Computed values

InGaZnO4 (amorphous, low density, 5.53 g/cm³), O atom (bonded to 1 In and 2 Zn; 3.08 Å from the defect) at an O vacancy holding one H (charge -1; as H on metal; the missing O was bonded to 1 In, 2 Ga and 1 Zn; nearest metals Ga at 1.8 Å, In at 2.5 Å, Ga at 2.5 Å, Zn at 2.7 Å and Zn at 2.9 Å) by DFT-r2SCAN (remark: such values missed their lab check; a learned potential made the glass; it may ionize in a larger cell; metals trap two of the electrons, and in HSE06 such forms are almost never as stable as charge +1; includes a lasting rearrangement of the glass) -> ¹⁷O NMR quadrupolar coupling parameter C_Q 5.53 MHz, asymmetry parameter η of the electric field gradient tensor 0.18